Simulation summary

At the r2SCAN shifted to the HSE06 gap level, ZnCu2SiSeS3 in Cm, No. 8 shows a refractive index for 589 nm light polarised parallel to the b-axis of 2.69, a n (λ = 589 nm, E at 15° to a) of 2.72 and a refractive index at 50° from [001] at a wavelength of 589 nm of 2.79.
At the r2SCAN+rVV10 shifted to the HSE06 gap level, CdCeRbTe3 in Cmcm, No. 63 shows a refractive index along the a axis at 589 nm of 2.54, a refractive index for 589 nm light polarised parallel to the b-axis of 2.41 and a RI at 589 nm (along c) of 2.54.
According to r2SCAN+rVV10 shifted to the HSE06 gap, AgYS2 in R-3m, No. 166 has a n⊥c (λ = 589 nm) of 2.33 and a RI at 589 nm (along c) of 2.50.
According to r2SCAN+rVV10 shifted to the HSE06 gap, C10H11F3O2S in P21 has a refractive index for 589 nm light polarised parallel to the b-axis of 1.65, a refractive index at 51° from [001] at a wavelength of 589 nm of 1.70 and a n (λ = 589 nm, E at 39° to a) of 1.78.